{"compound": "boron diffusion via O-Si⁴⁺-O around site 14 (Si-O-Si bond angles of 120° and 162°) in amorphous SiO2 in the presence of an O vacancy", "method": "r²SCAN (VASP, on a learned potential's structure)", "ΔE of the hop [eV]": -1.78, "migration barrier [eV]": 0.81}
{"compound": "P moving between two O atoms bonded to the same Si⁴⁺ at the Si(111)/SiO2 interface (model A, around site 38, with Si–O–Si angles of 162° and 130°)", "method": "PET-MAD (a learned potential)", "ΔE of the hop [eV]": 0.395, "migration barrier [eV]": 1.36}
{"compound": "Si migration along O-Si⁴⁺-O in amorphous SiO2 under +1.5% strain (model E, around site 32, Si-O-Si angles 120° and 133°)", "method": "PET-MAD (a learned potential)", "ΔE of the hop [eV]": 0.344, "migration barrier [eV]": 1.11}
{"compound": "carbon diffusing via Si⁰–Si³⁺–O at the SiO2/Si(111) interface strained by -10.0% (model A, entry 55: d(Si–Si) = 2.34 Å, ∠Si–O–Si = 143°)", "method": "PET-MAD (a learned potential)", "ΔE of the hop [eV]": 1.65, "migration barrier [eV]": 1.65}